Simulation summary

We ran r²SCAN on HfZrS2Se2 (P1) (P1 order with 50% unlike pairs) and found that its heat of formation is -1.35 eV/atom.